DFT results

CsTl₃Sn (Cmcm, No. 63) by Eliashberg theory (on r²SCAN's linear response, with PBEsol's spin-orbit correction) -> Sommerfeld coefficient γ in r2SCAN, with any correction for spin-orbit coupling 5.05 mJ/(mol K²), superconducting temperature by anisotropic Eliashberg theory in r2SCAN, with any correction for spin-orbit coupling 0.4 K, electron-phonon coupling λ 0.51, superconducting temperature by isotropic Eliashberg theory 0.4 K, London penetration depth without defects in r2SCAN, with any correction for spin-orbit coupling 115 nm, coherence length without defects in r2SCAN, with any correction for spin-orbit coupling 1088 nm
CaHg₃ (P6₃/mmc, No. 194) by Eliashberg theory (on r²SCAN's linear response, with PBEsol's spin-orbit correction) -> Sommerfeld coefficient γ in r2SCAN, with any correction for spin-orbit coupling 6.68 mJ/(mol K²), superconducting temperature by anisotropic Eliashberg theory in r2SCAN, with any correction for spin-orbit coupling 1.9 K, electron-phonon coupling λ in r2SCAN, with any correction for spin-orbit coupling 0.77, superconducting temperature by isotropic Eliashberg theory in r2SCAN, with any correction for spin-orbit coupling 1.8 K, London penetration depth without defects in r2SCAN, with any correction for spin-orbit coupling 52 nm, coherence length without defects in r2SCAN, with any correction for spin-orbit coupling 317 nm
fluorite-type platinum dialuminide by Eliashberg theory (on r²SCAN's linear response, with PBEsol's spin-orbit correction) -> Sommerfeld coefficient γ in r2SCAN, with any correction for spin-orbit coupling 3.85 mJ/(mol K²), superconducting temperature by anisotropic Eliashberg theory in r2SCAN, with any correction for spin-orbit coupling 0.5 K, electron-phonon coupling λ 0.43, superconducting temperature by isotropic Eliashberg theory in r2SCAN, with any correction for spin-orbit coupling 0.5 K, London penetration depth without defects in r2SCAN, with any correction for spin-orbit coupling 31 nm, coherence length without defects in r2SCAN, with any correction for spin-orbit coupling 2113 nm
Sc₅SbTe₅ (C2/m, No. 12) by Eliashberg theory (on r²SCAN's linear response, with PBEsol's spin-orbit correction) -> Sommerfeld coefficient γ in r2SCAN, with any correction for spin-orbit coupling 13.21 mJ/(mol K²), superconducting temperature by anisotropic Eliashberg theory in r2SCAN, with any correction for spin-orbit coupling 0.0 K, electron-phonon coupling λ in r2SCAN, with any correction for spin-orbit coupling 0.23, superconducting temperature by isotropic Eliashberg theory in r2SCAN, with any correction for spin-orbit coupling 0.0 K, product of λ and the phonons' mean square energy 86.3 meV², logarithmic mean energy of the phonons that couple in r2SCAN, with any correction for spin-orbit coupling 16.1 meV